Crystal	System	Functional	Remark	Initial-state ΔBE(Zn 1s) vs. the Zn mean in the defect-free film [eV]	Zn 1s binding energy shift in the initial-state approximation, relative to the same atom without the defect [eV]
amorphous Ga-Zn oxide (Ga:Zn = 1:5)	Zn atom (bonded to 3 O; to 4 O without the defect; 1.61 Å from the defect) at an O vacancy (charge 0; the missing O was bonded to 4 Zn; nearest metals Zn at 1.6 Å, Zn at 1.7 Å, Zn at 1.7 Å, Zn at 2.0 Å and Zn at 3.1 Å)	r2SCAN	not checked against measurements; a learned potential made the glass; with the core hole its sign may differ	1.10	1.06
indium zinc oxide (amorphous, 1 In per 5 Zn)	Zn atom (bonded to 4 O; 3.39 Å from the defect) at an O vacancy holding one H (charge +1; as H on metal; the missing O was bonded to 2 In and 2 Zn; nearest metals Zn at 2.0 Å, In at 2.2 Å, Zn at 2.3 Å, In at 2.4 Å and In at 2.8 Å)	r2SCAN	not checked against measurements; a learned potential made the glass; without the cell's charged background, about 0.2 eV higher per unit of positive charge; with the core hole its sign may differ	-0.23	0.02
indium zinc oxide (amorphous, 1 In per 2 Zn)	Zn atom (bonded to 4 O; 3.60 Å from the defect) at an O vacancy with one H 2.9 Å away (charge -1; as H on metal; the missing O was bonded to 1 In and 3 Zn; the metals nearest to the vacant site are Zn at 1.5 Å, Zn at 1.6 Å, Zn at 1.9 Å, In at 2.7 Å and In at 2.9 Å)	r2SCAN	not checked against measurements; a learned potential made the glass; metals trap two of the electrons, and in HSE06 such forms are almost never as stable as charge +1; without the cell's charged background, about 0.2 eV higher per unit of positive charge; with the core hole its sign may differ	0.05	0.01